Simulation summary

transition-state theory on r2SCAN+rVV10 run on bare TiN(100) slab, MoOCl4 adsorbed on a full inhibitor layer of bis(dimethylamino)dimethylsilane (bound by SiMe2(NMe2)2 → SiC4H12N* + C2H6N*; 1.1 per nm²), A = 1.78 nm², P = 10 Pa (remark: not checked against measurements; with estimated vibrations) finished: log10 of the equilibrium site occupancy (fraction of sites) by the intact molecule at 400 °C, neglecting reactions = 0.0
r²SCAN run on reduced-density amorphous InGaZnO4 (ρ = 5.24 g cm⁻³), O atom (bonded to 2 In and 2 Zn; to 2 In and 1 Zn without the defect; 3.40 Å from the defect) at an O vacancy (charge +2; the missing O was bonded to 1 In, 1 Ga and 1 Zn; nearest metals Zn at 2.2 Å, Ga at 3.0 Å, Zn at 3.4 Å, In at 3.4 Å and Zn at 3.4 Å) (remark: such values missed their lab check; a learned potential made the glass; the structure isn't a minimum in HSE06; includes a lasting rearrangement of the glass) finished: ¹⁷O quadrupole coupling constant (C_Q) = 2.98 MHz, quadrupolar asymmetry = 0.60
RPBE ΔSCF on r2SCAN+rVV10 geometries run on gaseous bis(dimethylamino)silane (SiH2(NMe2)2), N atom (bonded to 2 C and Si; one of 2 alike), molecule in vacuo finished: N 1s binding energy (referenced to the vacuum level, calibrated to one measured line) = 403.94 eV, N 1s binding energy shift relative to N bonded to 3 H in gas-phase NH3 = -1.58 eV
r2SCAN+rVV10//rev-vdW-DF2 run on SiH2F* dissociation to SiH2* + F* on Ni-terminated δ-Ni2Si(100) (cell axes ordered b < a < c) (remark: not checked against measurements) finished: ΔE of reaction with adsorbates at infinite separation = 1.09 eV
RPA+rSE@PBEsol//r2SCAN+rVV10 run on Hf(NMe2)4 adsorbed on amorphous HfO2 with 6.7 F per nm², molecular adsorption, coverage 0.84 nm⁻² (remark: not checked against measurements; one small patch, and a learned potential made the glass; the surface is metastable, as it has a lower form) finished: binding energy to the surface (negative if bound) = -3.00 eV
r²SCAN run on hcp Ru(0001) / 2 atomic planes of hcp Ti(0001) / hcp Ru(0001) junction, bottom/middle/top, surface cell ratio 16:13:16, ε_max = 1.5%, in-plane rotation of close-packed rows between adjacent crystals 14° (lower interface), 14° (upper interface) (remark: this method missed its lab check; an idealized interface; a layer is distorted or partly rebuilt) finished: Wad of the Ti/upper Ru interface = 4.99 J/m²
HSE06 (partly with r2SCAN force constants) + T-matrix and Boltzmann transport run on GaN, gallium-site manganese (MnGa), defect density 1e20 cm-3, -1 charge state, 5 unpaired spins, electron-phonon scattering not included (remark: the same calculation in r2SCAN missed its lab check on dopants that give free carriers; leaves out scattering by the defect's spin or reorientation) finished: average phonon-defect scattering rate at 1 THz due to the mass difference only = 0.0019 ns⁻¹, average phonon-defect scattering rate at 1.5 THz due to the mass difference only = 0.010 ns⁻¹, average phonon-defect scattering rate at 2 THz due to the mass difference only = 0.033 ns⁻¹, average phonon-defect scattering rate at 3 THz due to the mass difference only = 0.19 ns⁻¹, average phonon-defect scattering rate at 4 THz due to the mass difference only = 0.87 ns⁻¹, average phonon-defect scattering rate at 6 THz due to the mass difference only = 6.8 ns⁻¹
ωB97X-D3(BJ) run on gaseous BHBr2, name: dibromoborane finished: zero-point energy EZP = 0.381 eV
r²SCAN run on ScPtGa (Pnma, orthorhombic), at the r2SCAN equilibrium geometry, lattice constants ordered b < a < c finished: ρλ along the a axis at constant λ = 9.64 ×10⁻¹⁶ Ω m², ρλ along the b axis at constant λ = 13.5 ×10⁻¹⁶ Ω m², resistivity–mean free path product for transport along c, constant-λ approximation = 22.9 ×10⁻¹⁶ Ω m², resistivity-mean free path product ρλ in the constant-λ approximation (from the orientationally averaged conductivity) = 13.5 ×10⁻¹⁶ Ω m²
r²SCAN run on amorphous In-Ga-Zn oxide (In:Ga:Zn = 1:3:6), O atom (bonded to 1 In, 1 Ga and 1 Zn; to 1 In, 1 Ga and 2 Zn without the defect; 3.86 Å from the defect) at interstitial H (charge -1; as a hydroxyl; nearest metals Zn at 2.4 Å, Zn at 2.5 Å, Zn at 2.6 Å, Ga at 2.6 Å and Zn at 3.0 Å) (remark: not checked against measurements; a learned potential made the glass; metals trap two of the electrons, and in HSE06 such forms are almost never as stable as charge +1; includes a lasting rearrangement of the glass; without the cell's charged background, about 0.2 eV higher per unit of positive charge; with the core hole its sign may differ) finished: ΔEB(O 1s, initial state) with respect to the pristine-film O average = -0.52 eV, initial-state ΔBE(O 1s) vs. the same atom without the defect = -0.47 eV
RPBE run on a 2-atom Rh cluster on Cu(111), lowest form found, unreacted with the surface (remark: the same calculation in r2SCAN+rVV10 missed its lab check) finished: energy released per atom when isolated adatoms aggregate into the cluster (positive if exothermic) = 0.45 eV, single-atom removal energy, referenced to an isolated adatom on the surface = 0.91 eV, excess energy per atom relative to the bulk metal = 1.55 eV, energy released per atom on forming the adsorbed cluster from free gas-phase atoms (positive if exothermic) = 3.43 eV
GGA-PBEsol run on Ta_6 on bare Si(100)-p(2×2) featuring buckled surface dimers, no passivation, most favorable adsorption geometry found, cluster unreacted with the surface (remark: the same calculation in r2SCAN+rVV10 missed its lab check; may include a change of the surface itself; an atom lies within the surface; a larger cell may hold a lower, longer shape; rests on an intact structure that is metastable against reacting with the surface; the flat form isn't level) finished: energy released per atom when isolated adatoms aggregate into the cluster (positive if exothermic) = 0.43 eV, single-atom removal energy, referenced to an isolated adatom on the surface = 1.07 eV
r2SCAN on r2SCAN+rVV10 geometries run on hydroxylated α-Al2O3(0001) termination with 15.3 μ-OH/nm², C atom (in C4H10AlO; bonded to 3 H and Al) of the adsorbed product of the step O-H* + AlMe2(OiPr) → O-AlMe(OiPr)* + CH4, surface coverage 0.73 nm⁻² (remark: the product may have lower forms) finished: Q_Bader of C (ground state) = -0.65 e, C Bader charge (core-hole state, incl. hole charge) = -1.33 e, adsorbate Bader electron gain in the core-hole state (overstates charge transfer) = 0.10
r2SCAN-D4//ωB97X-D3(BJ) run on splitting of BiO(g) into atomic bismuth and atomic oxygen (remark: not checked against measurements) finished: bond dissociation energy at 0 K = 3.68 eV
ωB97M-V//ωB97X-D3(BJ) run on gaseous CuF(OH)⁺, triplet, cation of: fluoro(hydroxo)copper (remark: the singlet is spin-contaminated, so the true gap is probably about twice this; a ground state's spin is unsure) finished: triplet-to-singlet electronic energy change = 0.04 eV
r2SCAN+rVV10 run on SiCl4 on α-cristobalite SiO2(101) with 2.4 trimethylsiloxy and 2.4 OH groups per nm², molecular adsorption, coverage 0.61 nm⁻² (remark: not checked against measurements; distant slab atoms move, so it may depend on the cell's size; one of several forms of this termination) finished: binding energy to the surface (negative if bound) = -0.37 eV